formula  symmetry  functional  ΔE_f [eV per atom]
Ba2Ag2Pd2Sb3  I-4m2  vdW-DF2  -0.62
In2Tl2Al3P7  R3m  SevenNet-0 (machine-learned potential)  -0.24
Zr6Cr  R-3  r²SCAN  0.20
Ba2Pd4Sn3Bi  P-4m2  PET-OMat-S (machine-learned potential)  -0.69